Compound & Symmetry & Functional & Formation energy [eV/atom] \\
\hline
Mn6AlGe & Cmmm & r2SCAN & -0.17 \\